[DFT-r2SCAN] NiFeTe₃ in P6̄c2: minimum Ni–Te interatomic distance = 2.64 Å, shortest Fe–Fe distance = 2.69 Å
[DFT-r2SCAN] Co₃Rh₄ in I4/mmm: ε1 at 633 nm = -16, ε2 at 633 nm = 28
[r²SCAN+U] γ-sodium ferrite: electron mass m* in the basal (ab) plane = 12 mₑ, me*[001] = 9.2 mₑ
[DFT-r2SCAN] MnFeGa in Pnma: ωp = 3.15 eV, √⟨v_F²⟩ = 3.18 ×10⁵ m/s, ρλ = 16.9 ×10⁻¹⁶ Ω m², ωp,min = 2.17 eV, max. plasma freq. = 4.45 eV, figure of merit ρλ along the optimal transport axis = 8.73 ×10⁻¹⁶ Ω m²
[DFT-r2SCAN] Au₄GaBi in C2/m: EFG tensor eigenvalue Vzz for Ga = -6.41 ×10²¹ V/m², gallium electric field gradient (EFG) asymmetry parameter = 0.01, Ga quadrupolar coupling magnitude = 26.5 MHz, maximum gallium nuclear quadrupole resonance (NQR) frequency = 13.2 MHz, EFG tensor eigenvalue Vzz for Bi = -19.9 ×10²¹ V/m², bismuth electric field gradient (EFG) asymmetry parameter = 0.49
[DFT-r2SCAN] ZrNiGeAs in P4/nmm: magnetic moment at the Ni site = 0.31 μ_B
[DFT-r2SCAN] La2H4Po in R-3m: 5d-projected electron count per La site in the occupied bands = 1.9, occupied La 5d band center relative to the valence band maximum = -2.52 eV, 4f-projected electron count per La site in the occupied bands = 0.2, occupied La 4f band center relative to the valence band maximum = -1.68 eV, 1s-projected electron count per H site in the occupied bands = 1.2, occupied H 1s band center relative to the valence band maximum = -2.81 eV
[DFT-r2SCAN] YFeSi in Pnma: average atomic basin volume of yttrium from Bader analysis = 15.2 Å^3, average atomic basin volume of iron from Bader analysis = 16.3 Å^3, average atomic basin volume of silicon from Bader analysis = 22.5 Å^3
[r²SCAN+U] TiWO₄ in Cmmm: net magnetic moment μ = 0.0 μB/atom
[DFT-r2SCAN] Ba₂SrLaO₄ in P2/m: minimum La–O interatomic distance = 2.49 Å, minimum Sr–O interatomic distance = 2.58 Å, minimum Ba–O interatomic distance = 2.76 Å
[r²SCAN+rVV10] RaICl in Pnma: average volume per atom = 37 Å³ per atom
[DFT-r2SCAN] Ba₃ScTe₂O₉ in P3̄m1: ρ × λ (worst axis) = 130 ×10⁻¹⁶ Ω m²
[DFT-r2SCAN] Ti3Pd4Sn2 in P-3m1: Bader partial charge averaged over Ti sites = 1.26 e, Bader partial charge averaged over Pd sites = -0.96 e, Bader partial charge averaged over Sn sites = 0.03 e
[DFT-r2SCAN] Hf₂V₃Ga₄ in P2₁/c: shortest Ga–Ga distance = 2.49 Å, minimum V–Ga interatomic distance = 2.49 Å, minimum Hf–Ga interatomic distance = 2.71 Å
[DFT-r2SCAN] BaAu₅Ge₂ in Immm: Ba 5d contribution to N(EF) in states per eV per Ba atom = 0.39, Au 5d contribution to N(EF) in states per eV per Au atom = 0.084, Ge 4s contribution to N(EF) in states per eV per Ge atom = 0.067, Ge 4p contribution to N(EF) in states per eV per Ge atom = 0.43
[r²SCAN+rVV10] C₃H₁₆N₆O₂S₃ in C2/c: electron effective mass = 3.60 mₑ
[DFT-HSE06] Rb3(SeO4)2 in C2: calculated band gap = 2.1 eV
[DFT-r2SCAN] PtCuAgAu in P4mm: Bader partial charge averaged over Pt sites = -0.38 e, Bader partial charge averaged over Cu sites = 0.40 e, Bader partial charge averaged over Ag sites = 0.23 e, Bader partial charge averaged over Au sites = -0.25 e
[r²SCAN+rVV10 shifted to the HSE06 gap] RbY2AgSe4 in Cmcm: calculated energy difference ΔE (absorption onset minus band gap) = 0.40 eV, direct optical absorption onset E_onset at 10 μm⁻¹ = 3.50 eV, α_dir(589 nm) = 0.00 per μm, ideal solar cell efficiency η (thickness L = 0.5 μm, direct absorption) = 11.3 %
[r²SCAN+U] perovskite CeFeO₃: average volume per atom = 12 Å³ per atom
[r²SCAN+rVV10] KYCdBr₆ in P3̄1c: Bader partial charge averaged over K sites = 0.86 e, Bader partial charge averaged over Y sites = 2.11 e, Bader partial charge averaged over Cd sites = 1.11 e, Bader partial charge averaged over Br sites = -0.68 e
[r²SCAN+U] Li₄PbFeO₆ in C2: Bader partial charge averaged over Li sites = 0.90 e, Bader partial charge averaged over Pb sites = 2.08 e, Bader partial charge averaged over Fe sites = 1.94 e, Bader partial charge averaged over O sites = -1.27 e
[r²SCAN+U shifted to the HSE06 gap] Ca2MnHfO6 in P21/c: static index of refraction (electronic only) = 2.19, high-frequency dielectric constant ε∞ = 4.77, refractive index at a wavelength of 589 nm = 2.27, long-wavelength refractive-index anisotropy = 0.011, birefringence (λ = 589 nm) = 0.015, Abbe number = 17
[DFT-r2SCAN] YIr4B4 in P42/n: 4d-projected electron count per Y site in the occupied bands = 1.9, normalized first moment of the occupied Y 4d projected density of states about EF = -3.41 eV, 5d-projected electron count per Ir site in the occupied bands = 7.8, normalized first moment of the occupied Ir 5d projected density of states about EF = -4.11 eV, 2p-projected electron count per B site in the occupied bands = 2.5, normalized first moment of the occupied B 2p projected density of states about EF = -5.45 eV